Calculated properties

Si3N4(0001) (β phase, NH2: 6.0 nm⁻², NH: 6.0 nm⁻²), surface N atom (bonded to H and Si, and to Ta of the adsorbate; accepting an H bond from N, donating an H bond to N; 0.1 Å above the adsorbate-free surface's top heavy atom) beside the adsorbed product of the step N-H* + Ta(NtBu)(NEt2)3 → N-Ta(NtBu)(NEt2)2* + HNEt2, θ = 0.67 nm⁻² by PBEsol ΔSCF on r2SCAN+rVV10 geometries (remark: its lab check passed, but had no case like this; the product may have lower forms) => N 1s binding energy (referenced to the vacuum level of the adsorbate-free surface, calibrated to one measured line) 400.91 eV, XPS chemical shift of N 1s from the substrate component 0.36 eV
reaction AlH(N(CH3)3)* → Al(N(CH3)3)* + H* on Al-terminated D023-ZrAl3(110) by rev-vdW-DF2 (remark: this method puts whole depositions too far uphill) => reaction energy with each species adsorbed separately 0.05 eV
zincblende Ge0.5Si0.5 (space group F-43m, #216), iridium at the silicon position (Ir_Si), ordered approximant, net defect charge +1 e, 1×10²⁶ defects/m³, e-ph scattering omitted by PBEsol (partly with r2SCAN force constants) + T-matrix and Boltzmann transport (remark: the same calculation in r2SCAN missed its lab check on dopants that give free carriers; from a small supercell, whose images affect the defect strongly; the real, disordered material conducts heat much less well) => phonon thermal conductivity degradation (T = 300 K) 67 %, excess thermal resistivity at 300 K 19 m K/kW
amorphous oxide of In and Zn in the atomic ratio 1:5, O atom (bonded to 1 In and 3 Zn; 2.83 Å from the defect) at interstitial H (charge -1; as H on metal; nearest metals Zn at 1.7 Å, Zn at 1.7 Å, Zn at 2.9 Å, Zn at 3.1 Å and Zn at 3.2 Å) by HSE06 on r2SCAN geometries (remark: such values missed their lab check; a learned potential made the glass; usually not the lowest form at this charge) => electric quadrupole coupling constant C_Q of the O-17 nucleus 1.90 MHz
Ta diffusion along the coincidence interface of Rh(111) with Ti-terminated TiN(111), matched at 16:13 surface cells, rotated by 13.9°, TiN strained by -0.4% and -0.4% by DFT-PBEsol (remark: the same calculation in r2SCAN missed its lab check; an idealized interface; metastable, as the host can rebuild around the defect) => segregation energy, E_seg, with respect to the most stable bulk site in Rh (negative for attraction) 0.12 eV
wurtzite AlN (space group P63mc), B on Al's site next to Zr on Al's site, charge +1 by DFT-r2SCAN => Q_N (Bader, single atom at r = 1.1 Å from the defect centre) -2.12 e, Q_N (Bader, single atom at r = 2.2 Å from the defect centre) -2.31 e, Q_N (Bader, single atom at r = 2.3 Å from the defect centre) -2.32 e, mean Bader charge per atom for 2 N atoms lying 2.6 Å from the defect center -2.19 e, Q_Al (Bader, single atom at r = 2.6 Å from the defect centre) 2.39 e, Q_N (Bader, single atom at r = 3.0 Å from the defect centre) -2.33 e
O-site vacancy in 5:1 In:Ti amorphous oxide (cation atomic ratio), site-averaged (3 sites, 4 In per O site), EF = CBM, vs ½O2 by DFT-HSE06 (remark: a learned potential made the glass; not checked against measurements; single trapped electrons weren't searched, and may be lower in hybrids) => formation energy of the defect in the +2 charge state 2.61 eV
CCCHC(CF)O on the θ-CuAl2(101) surface terminated by Al and Cu by rev-vdW-DF2 => minimum adsorbate–surface C–Al distance 1.98 Å, minimum adsorbate–surface C–Cu distance 2.02 Å, minimum adsorbate–surface O–Al distance 1.88 Å, d_max(C-C) within the adsorbate 1.42 Å, adsorbate C–H bond length 1.09 Å, adsorbate C–O bond length 1.40 Å
the aqueous oxidation of the Al-Sb bond of AlCl2(H2O)-SbH2 (a cluster model of AlSb) by Br2, 3 further explicit waters, etchant at 1 mol/L, one-step oxidation by PBE0-D3(BJ)/SMD//B3LYP-D4 (remark: this method missed its lab check; no saddle was found, so a constrained structure stands in for it; includes the metal's uptake of water; the metal may hold too few waters) => Gibbs energy of the transition state relative to the separated reactants (Sb-Br forms, Al-Sb breaks and Br-Br breaks, 25 °C) 11.7 kJ/mol
clean (-111) face of HfO2 in the monoclinic phase, O atom (bonded to Mo) of intact adsorbed MoOCl4, θ = 0.76 nm⁻² by PBEsol ΔSCF on r2SCAN+rVV10 geometries (remark: its lab check passed, but had no case like this; less sure, as electrons probably drifted into a level that the hole pulls down) => O 1s binding energy (referenced to the vacuum level of the adsorbate-free surface, calibrated to one measured line) 536.77 eV, XPS chemical shift of O 1s from the substrate component 1.12 eV
Al7BN8 (space group Cm, #8), scandium at the boron position (Sc_B), ordered compound, μi set to the pure elements by DFT-HSE06 (remark: a hybrid suits this metal reservoir poorly; not checked against measurements) => energy of defect formation with the Fermi level at the gap centre -3.22 eV, thermodynamically stable charge state at EF = E_VBM + Eg/2 0.00 e, formation energy in the 0 charge state with the Fermi level at the valence band maximum -3.22 eV
amorphous oxide with a metal composition of In:Ga:Zn = 4:1:1, O atom (bonded to 4 In; 3.06 Å from the defect) at an O vacancy (charge +2; the missing O was bonded to 3 In and 1 Ga; nearest metals Ga at 2.3 Å, In at 2.6 Å, In at 2.6 Å, In at 2.6 Å and Zn at 2.7 Å) by DFT-r2SCAN (remark: not checked against measurements; a learned potential made the glass; without the cell's charged background, about 0.2 eV higher per unit of positive charge; with the core hole its sign may differ) => O 1s binding energy shift in the initial-state approximation, relative to the O mean in the pristine film 0.04 eV, initial-state oxygen 1s core-electron binding energy minus that of the same atom without the defect 0.20 eV
amorphous In-Ga-Zn oxide (In:Ga:Zn = 1:4:1), O atom (bonded to 1 In and 2 Ga at 1.84 to 2.11 Å), defect-free, quenched sample 3 by r2SCAN with semicore states (remark: such values missed their lab check; a learned potential made the glass) => electric quadrupole coupling constant C_Q of the O-17 nucleus 5.88 MHz
a Ga vacancy near the interface of Al2O3 on Ga-terminated GaAs(001), 6.1 Å into the GaAs from interface 1, the upper cation-terminated (001) face of GaAs against Al2O3, at a site bonded to 4 As by DFT-r2SCAN (remark: one site in one model; the defect moves or rebonds away from this site; not converged with the cell's size; the same calculation in HSE06 missed its lab check) => defect transition level (+1/-2) above EV of GaAs 0.21 eV
osmium monosilicide (space group Pm-3m, #221), freestanding 1.18-nm-diameter nanowire oriented along the [110] direction, modeled as a periodic Os18Si18 cell of 36 atoms by DFT-r2SCAN (remark: this method missed its lab check on elements' work functions; magnetic here, unlike the bulk, perhaps spuriously) => work function Φ 4.85 eV
amorphous oxide with a metal composition of In:Ga:Zn = 2:3:1, O atom (of a hydroxyl; neighbours Ga at 1.94 Å (which has 5 O), Zn at 2.04 Å (6 O); H at 0.981 Å; 0.98 Å from the defect) at interstitial H (charge -1; as a hydroxyl; nearest metals Ga at 2.4 Å, Zn at 2.6 Å, In at 2.8 Å, Ga at 3.0 Å and Ga at 3.1 Å) by LAK on r2SCAN geometries (remark: such values missed their lab check; a learned potential made the glass; metals trap two of the electrons, and in HSE06 such forms are almost never as stable as charge +1; includes a lasting rearrangement of the glass) => electric quadrupole coupling constant C_Q of the O-17 nucleus -5.72 MHz, quadrupole asymmetry parameter η 0.55
Ge diffusion along the Σ5 (210)[001] symmetric tilt grain boundary in fcc Rh by DFT-r2SCAN (remark: this method missed its lab check) => Em of the Ge–vacancy complex on Rh sites, ∥ [001] 1.03 eV, Em of the Ge–vacancy complex on Rh sites, ∥ [1-20] 1.56 eV, Em^[001] (Ge interstitial/interstitialcy) 1.10 eV
gaseous Ga(NHMe)3, name: tris(methylamido)gallium by binary-encounter-Bethe (BEB) theory on G0W0 levels//ωB97X-D3(BJ) (remark: not checked against measurements) => total electron-impact ionization cross section at 10 eV 0.559 Å², total electron-impact ionization cross section at 12 eV 1.51 Å², total electron-impact ionization cross section at 15 eV 3.40 Å², total electron-impact ionization cross section at 20 eV 7.75 Å², total electron-impact ionization cross section at 30 eV 14.0 Å², total electron-impact ionization cross section at 50 eV 19.2 Å²
reactant complex of the gas-phase ligand exchange BHCl2 + BH3 → BH2Cl + BH2Cl, calculated as a singlet by ωB97X-D3(BJ) => B–Cl distance (bond formed in the reaction) 3.06 Å, MBO of the B–Cl bond that forms in the reaction 0.02
Ru(C2H5)Cp(CO)2 adsorbed on Ru(10-15) precovered with 4.1 C2H5 per nm², A = 1.69 nm² by rev-vdW-DF2 (remark: this method missed its lab check on clean surfaces) => adsorption energy ΔE_ads (exothermic negative) -2.02 eV
RuTi (space group Pm-3m, #221), V_Ti–C complex, C coordination: 4 Ru + 1 Ti by PBEsol on rescaled r2SCAN geometries (remark: not checked against measurements) => ZPE-uncorrected E_bind(C_i–vacancy) with attraction taken as positive 0.44 eV, C–vacancy binding energy (relative to interstitial C, positive for attraction, with r2SCAN ZPE correction) 0.48 eV
reaction chd* → cyclo[CH2CHCHCHCHCH]* + H* on Mo(110) precovered with 2.3 (Cp) per nm², 1.75 nm² cell, chd: 1,3-cyclohexadiene by harmonic transition-state theory on RPBE//rev-vdW-DF2 (remark: may be too fast, as any rise to the separated fragments isn't counted; the reactant is unbound in this method, so this means little) => log10(kf/s⁻¹) at 200 °C 11.8, log10(kf/s⁻¹) at 300 °C 12.1, log10(kf/s⁻¹) at 400 °C 12.3
Ni(CO)(PH3) + e⁻ → Ni(PH3)⁻ (loosely bound pieces) + CO, gas phase by CCSD(T)//ωB97X-D3(BJ) (remark: not checked against measurements; some of this molecule's thresholds have a large triples correction) => thermochemical threshold at 0 K 2.16 eV
Pca2₁ Hf0.5Zr0.5O2 with 6.25% Mg on cation sites, compensated by vacancies on 3.12% of O sites, (001) film, biaxial strain ε = -2%, one Hf15Zr15Mg2O62 quasirandom cell, lowest-lying unconstrained +P to −P path found, 32 f.u. by DFT (LDA) (remark: not checked against measurements) => ferroelectric switching barrier 21.0 meV per formula unit